When Au at the Zn position in Cr1 O5 P1 Zn1 (P-1) (on 1 of 4 sublattice sites) is calculated with mBEEF, the total spin magnetic moment of the cell is 1 μ_B and the largest local spin magnetic moment μ_spin is 2.846 μ_B. We ran HSE06 on Cu at the Ni position (site 2 of 2) in T′-La4Ni3O8 (on 1 of 6 sublattice sites) and found that its total spin magnetic moment of the cell is 3 μ_B and its largest local spin magnetic moment μ_spin is 0.890 μ_B. We ran r2SCAN on Ir at the Ca position in K2NiF4-type Ca2SiO4 (I4/mmm) (on 1 of 10 sublattice sites) and found that its total spin magnetic moment of the cell is 1 μ_B and its largest local spin magnetic moment μ_spin is 0.824 μ_B. We ran r2SCAN on a neutral O interstitial in Ba2 O8 Sr1 V2 (R-3m) (supercell size: 26 atoms) and found that its total spin magnetic moment of the cell is 2 μ_B and its largest local spin magnetic moment μ_spin is 1.102 μ_B. We ran r2SCAN on Er at the W position in monoclinic MgWO4 (on 1 of 4 sublattice sites) and found that its total spin magnetic moment of the cell is 6 μ_B and its largest local spin magnetic moment μ_spin is 3.150 μ_B. We ran PBEsol on a neutral Cu antisite on the Ru site in Cu1 Ni6 Ru1 (P4/mmm) (supercell size: 32 atoms) (remark: doubtful) and found that its total spin magnetic moment of the cell is 7.633 μ_B. We ran r2SCAN+rVV10 on Ta at the Sn position (next to 2 S and 4 Se) in Ge1 S3 Se5 Sn3 (Pm) (on 1 of 6 sublattice sites) (remark: doubtful: the moment doesn't fit the electron count, so bands are partly filled on this k-mesh) and found that its total spin magnetic moment of the cell is 0.502 μ_B and its largest local spin magnetic moment μ_spin is 0.141 μ_B. We ran vdW-DF-cx on Mg at the Hf position in Hf1 S3 (P2_1/m) (12.5% Mg-doped) (remark: doubtful: the cells may be in different spin or electronic states, so their differences needn't come from the stated change) and found that its total spin magnetic moment of the cell is 1.991 μ_B and its largest local spin magnetic moment μ_spin is 0.407 μ_B. When neutral interstitial Cu in Ca3 O6 Ru1 (R-3) (supercell size: 40 atoms) is calculated with PBEsol, the total spin magnetic moment of the cell is 9 μ_B and the largest local spin magnetic moment μ_spin is 1.346 μ_B. We ran HSE06 on neutral Cm at the Cd position in Cm3CdO4 (R-3m) (supercell size: 32 atoms) and found that its total spin magnetic moment of the cell is 7.253 μ_B and its largest local spin magnetic moment μ_spin is 6.539 μ_B. We ran rSCAN on N substituting for O (site 2 of 7) in Li2Ti6O13 (C2/m) (7.69% N) and found that its total spin magnetic moment of the cell is 1 μ_B and its largest local spin magnetic moment μ_spin is 0.288 μ_B. We ran HLE17 on Sr at the Y position in Lu1 O3 Y1 (R-3) (on 1 of 6 sublattice sites) and found that its total spin magnetic moment of the cell is 1 μ_B and its largest local spin magnetic moment μ_spin is 0.185 μ_B. When N at the O position in Cl3 Mo1 O1 (C2) (on 1 of 6 sublattice sites) is calculated with r2SCAN+rVV10, the total spin magnetic moment of the cell is 5 μ_B. When a neutral Te vacancy (site 2 of 4) in MoVTe4 (P-3m1) (36-atom cell) is calculated with r2SCAN+rVV10, the total spin magnetic moment of the cell is 8 μ_B and the largest local spin magnetic moment μ_spin is 1.986 μ_B. We ran PBEsol+SOC on Fe substituting for Al in AgAlO2 (P63/mmc) (1 in 8) (remark: doubtful: the moment doesn't fit the electron count, so bands are partly filled on this k-mesh) and found that its total spin magnetic moment of the cell is 3.201 μ_B, its largest local spin magnetic moment μ_spin is 2.820 μ_B and its highest atom-resolved orbital moment mL in absolute value is 0.177 μ_B. We ran r2SCAN+rVV10 on Mn substituting for Fe in Mg2FeTaO6 (R3) (1 in 4) (remark: not the ground state) and found that its total spin magnetic moment of the cell is 19 μ_B and its largest local spin magnetic moment μ_spin is 3.994 μ_B. When a neutral Li vacancy (12-fold site) in Li7AuN2 (Cmmm) (40-atom cell) is calculated with PBEsol+SOC, the total spin magnetic moment of the cell is 0.999 μ_B, the largest local spin magnetic moment μ_spin is 0.312 μ_B and the highest atom-resolved orbital moment mL in absolute value is 0.002 μ_B. When P at the S position (next to 3 Hg and 1 Zn) in Hg1 S3 Te1 Zn3 (P3m1) (on 1 of 12 sublattice sites) is calculated with GAM (remark: doubtful: the moment doesn't fit the electron count, so bands are partly filled on this k-mesh), the total spin magnetic moment of the cell is 0.559 μ_B and the largest local spin magnetic moment μ_spin is 0.053 μ_B. When B substituting for S (site 2 of 3) in V5S8 (C2/m) (1 in 16) is calculated with r2SCAN+rVV10 (remark: doubtful: the moment doesn't fit the electron count, so bands are partly filled on this k-mesh), the total spin magnetic moment of the cell is 14.79 μ_B and the largest local spin magnetic moment μ_spin is 1.925 μ_B. We ran PBEsol on Sn at the La position in Ba2 La1 O6 Ta1 (R-3) (on 1 of 4 sublattice sites) (remark: doubtful) and found that its total spin magnetic moment of the cell is 0.407 μ_B and its largest local spin magnetic moment μ_spin is 0.101 μ_B. We ran GAM on As at the O position (site 1 of 5) in Ca1 Ge2 O5 (P-1) (on 1 of 20 sublattice sites) and found that its total spin magnetic moment of the cell is 1 μ_B and its largest local spin magnetic moment μ_spin is 0.326 μ_B. When Rh at the Zn position in sphalerite (ZnS) (12.5% Rh-doped) is calculated with PBEsol (remark: doubtful), the total spin magnetic moment of the cell is 0.469 μ_B and the largest local spin magnetic moment μ_spin is 0.242 μ_B. When a neutral Mg-site vacancy (site 1 of 3) in Cd2 Hg1 Mg3 S6 (Cm) (supercell size: 36 atoms) is calculated with optB88-vdW (remark: doubtful: the moment doesn't fit the electron count, so bands are partly filled on this k-mesh), the total spin magnetic moment of the cell is 1.867 μ_B and the largest local spin magnetic moment μ_spin is 0.306 μ_B. When Co at the Li position in Ca1 Ga1 Li1 N2 (P2_1/c) (12.5% Co-doped) is calculated with r2SCAN+rVV10, the total spin magnetic moment of the cell is 2 μ_B and the largest local spin magnetic moment μ_spin is 1.777 μ_B. We ran LDA on a neutral K vacancy in K2SiH6 (P-3m1) (54-atom cell) (remark: doubtful) and found that its total spin magnetic moment of the cell is 0.333 μ_B and its largest local spin magnetic moment μ_spin is 0.012 μ_B. When a neutral Rb-site vacancy in F4 O2 Rb2 Te1 (I4/m) (supercell size: 36 atoms) is calculated with HISS, the total spin magnetic moment of the cell is 1 μ_B. We ran HSE06 on Sc at the Ge position in Ge1 O4 Zr1 (I4_1/a) (on 1 of 8 sublattice sites) and found that its total spin magnetic moment of the cell is 1 μ_B. We ran PBEsol on Y at the Ba position (9-fold site) in Ba3 Hf2 O7 (I4/mmm) (on 1 of 6 sublattice sites) (remark: doubtful) and found that its total spin magnetic moment of the cell is 0.326 μ_B and its largest local spin magnetic moment μ_spin is 0.077 μ_B. When Se at the Al position in chalcopyrite CuAlS2 (on 1 of 8 sublattice sites) is calculated with mBEEF (remark: doubtful), the total spin magnetic moment of the cell is 0.999 μ_B. We ran PBEsol on Sb at the Ge position in α-cristobalite GeO2 (on 1 of 8 sublattice sites) and found that its total spin magnetic moment of the cell is 1 μ_B and its largest local spin magnetic moment μ_spin is 0.210 μ_B. We ran r2SCAN on Li at the Zn position in Gd2 O4 Zn1 (C2/m) (on 1 of 4 sublattice sites) and found that its total spin magnetic moment of the cell is 55 μ_B and its largest local spin magnetic moment μ_spin is 6.905 μ_B. When a neutral P-site vacancy (site 1 of 6) in Al5 As2 Ga3 P6 (Pm) (supercell size: 32 atoms) is calculated with PBEsol, the total spin magnetic moment of the cell is 0.998 μ_B and the largest local spin magnetic moment μ_spin is 0.099 μ_B.